Calculated properties

1. ScAgGa (P-6m2), neutral Ag-on-Ga antisite, 36-atom cell: DFT (r2SCAN) average outward movement of the atoms coordinating the defect site 0.078 Å, greatest distance moved by any host atom 0.206 Å
2. ordered BaMg0.5Zn1.5Au2 (P-4m2), neutral missing Zn atom (4-fold site), 30-atom cell: DFT (r2SCAN) average outward movement of the atoms coordinating the defect site 0.165 Å, greatest distance moved by any host atom 0.171 Å